Calculations on the etch step (*O)2SiF2 + HF(g) + NH3(g) → (*O)SiF3 + *OH + NH3(g) (HF breaking the Si-O back bond, with NH3 as the proton's relay) on α-quartz SiO$_{2}$(0001) with 9.7 Q2 silanols (OH groups) per nm² (1.44 nm² cell) with r2SCAN+rVV10 (remark: the saddle covers only a later part of the step) yield a lower bound on ν‡, the imaginary frequency at the saddle point of 292 cm-1.